hexagonal tin monocarbide (SnC) (space group No. 186) / PBE / effective mass of electrons 0.07 m_0
cubic dimagnesium titanate (Mg₂TiO₄) (space group No. 227), lattice parameters set to Mg₂SiO₄ values / MS2 / effective mass of electrons 2.04 m_0